1. Ca1 Mg1 P2 Sr1, (110) surface slab, about 8 Å thick (on the ordered crystal's own axes), with Ba for the outermost Ca: r2SCAN meta-GGA ionization potential 2.31 eV
2. orthorhombic Ge2 Ta1 Ti1 Zr1 [Cmmm]: AM05 (remark: doubtful: it includes the strain energy of another functional's geometry) energy of mixing from Ti2TaGe2 and Zr2TaGe2 in the P4/mbm structure 22.51 meV/atom